We ran HSE on Mg on Si's site next to Sc on Si's site in 4H-SiC (P63mc) (4H polytype, charge -1, spin 1, on the hexagonal site of Si and the quasi-cubic site of Si, about C1 symmetry, nucleus: C with 3 Si at 1.82 to 1.84 Å and 1 Mg at 2.06 Å, 3.24 Å from the atom with the most spin) (remark: the ground state is unsure) and found that its smallest-magnitude principal value of the ¹³C hyperfine tensor is 2.01 MHz, its ¹³C hyperfine principal value A2 (intermediate in magnitude) is 2.69 MHz, its A(¹³C) principal value (largest in magnitude) is 22.4 MHz and its core polarisation term of the ¹³C isotropic HFCC is -7.85 MHz.